## tetragonal Pd2Cu5Be5 (space group P4/mmm)
r²SCAN results
energy width of the hyperbolic regime: 0.00 eV
C* value in CIELAB colour space: 10
L* colour parameter: 90
colour coordinate a*: -1
CIELAB yellow-blue coordinate b*: 10
lowest plasma energy Ep over electric-field directions: 7.16 eV

## hexagonal TiTaN2 (space group P6_3/mmc)
r²SCAN results
energy width of the hyperbolic regime: 0.00 eV
C* value in CIELAB colour space: 9
L* colour parameter: 79
colour coordinate a*: -5
CIELAB yellow-blue coordinate b*: 7
lowest plasma energy Ep over electric-field directions: 3.91 eV

## tetragonal Ge5AsTe4 (space group I4/mmm)
r²SCAN+rVV10 results
energy width of the hyperbolic regime: 0.09 eV
C* value in CIELAB colour space: 2
L* colour parameter: 91
colour coordinate a*: 2
CIELAB yellow-blue coordinate b*: -1
lowest plasma energy Ep over electric-field directions: 2.33 eV

## cubic Ag3In8Ga (space group Pm-3m)
r²SCAN results
energy width of the hyperbolic regime: 0.00 eV
C* value in CIELAB colour space: 1
L* colour parameter: 93
colour coordinate a*: 0.00
CIELAB yellow-blue coordinate b*: 1
lowest plasma energy Ep over electric-field directions: 6.36 eV